Simulation summary

## Ba5In2Sb6 (Pbam)
r²SCAN+rVV10 results
shear modulus: 22 GPa
Young's modulus: 54 GPa